Calculated properties

Calculations on ordered In0.5Ga0.5Sb [P3m1, trigonal] with DFT-PBEsol yield an average volume per atom of 31.6 Å³ per atom.